Task: estimate the PBE+D3(BJ) result for Bi2Sb2SeTe5 [P-1].
Answer: calculated highest occupied to lowest unoccupied eigenvalue gap 0.080 eV

Q: What does HSE give for Sb on the Se site (Sb<sub>Se</sub>) (next to 3 Ga) in ordered In<sub>0.75</sub>Ga<sub>0.25</sub>Te<sub>0.5</sub>Se<sub>0.5</sub> [P3m1] (sublattice concentration 1/8) (remark: doubtful: the step to a band edge, which was taken from another method's bands, may not hold here)?
A: The calculated highest occupied to lowest unoccupied eigenvalue gap is 0.000 eV.